Calculated properties

Task: estimate the r2SCAN meta-GGA result for cubic AuMnSi (space group F-43m, #216).
Answer: volume 17.9 Å³ per atom

Q: What does PBE0@PBE give for NaNbN2 (space group R-3m)?
A: The theoretical smallest direct gap is 3.183 eV.